PBEsol0 gives ZrTi2HfO8 (space group Cmmm) (in the ZrTi2GeO8 lattice) a calculated min. direct gap of 4.848 eV. r2SCAN+SOC predicts that WAlO4 (space group C2/m) ((010)-plane biaxial strain: +1%, cell clamped out of plane) has a calculated min. direct gap of 1.404 eV.